We ran HSE06+D3(BJ)//r²SCAN+rVV10 on Ir_2 cluster on uncovered β-Si₃N₄(0001) (unreacted with the surface) (remark: the same calculation in r2SCAN+rVV10 missed its lab check; the surface is metastable, as it has a lower form) and found that its energy of the heaped or upright form less the flat-lying form is 4.03 eV.
When a single Ru adatom on a single pseudomorphic layer of Ta on W(110) is calculated with RPBE (remark: not checked against measurements; the added element's arrangement is assumed), the hopping barrier along the easiest diffusion direction is 0.697 eV.